Simulation summary

[optB88-vdW//r2SCAN+rVV10] a-HfO2 with an OH site density of 6.7 sites/nm², reaction Hf(NO3)4 → Hf(NO3)3* + NO3* at a full inhibitor layer of acetic acid (bound by AcOH + OH* → C2H3O2* + H2O; 6.7 per nm²), cell footprint 1.19 nm² (remark: not checked against measurements; a surface atom is drawn up, over an unknown barrier; one patch of a glass that a learned potential made): reaction energy (from the separated reactants to the adsorbed products) = 0.31 eV